First-principles data

Q: What does SCAN give for the Pb_Ba defect in barium uranate in Pbcm (1 out of 4) (remark: doubtful: it includes the strain energy of another functional's geometry)?
A: The substitution energy is 4.89 eV.

Q: What does PBEsol give for the Mg_Ag defect in AgPt3La4 in Pmm2 (1 out of 4)?
A: The substitution energy is 0.71 eV.

Q: What does PBEsol give for the Ti_V defect in CoMnVSi in F-43m (1 out of 8)?
A: The substitution energy is -0.69 eV.

Task: estimate the PET-OMAD-S (machine-learned potential) result for the Ag_Au defect in Ga4AuSr2Ge3 in P-4m2 (1 out of 4).
Answer: substitution energy 0.62 eV